Ba2Zn2PAsO (Cm, monoclinic); SevenNet-l3i5 (machine-learned potential); lowest Γ-point phonon frequency excluding acoustic modes (imaginary reported as negative): 49.50 1/cm
ordered TiIn0.8Al0.2 (P4/mmm, tetragonal); GGA-PBEsol; lowest Γ-point phonon frequency excluding acoustic modes (imaginary reported as negative): 54.18 1/cm